## wurtzite MgO (space group P63mc)
r²SCAN results
energy relative to the rocksalt structure: 113.9 meV/atom